{"compound": "ordered HgSe0.75S0.25", "space_group": "P-43m, cubic", "method": "WC", "theoretical band gap E_g [eV]": 0.00}